Q: What does PET-OMat-S (machine-learned potential) give for Ag2Rb4As2SeS7 (P1) (middle pair)?
A: The interaction energy of the pair (negative for attraction) is -0.020 eV.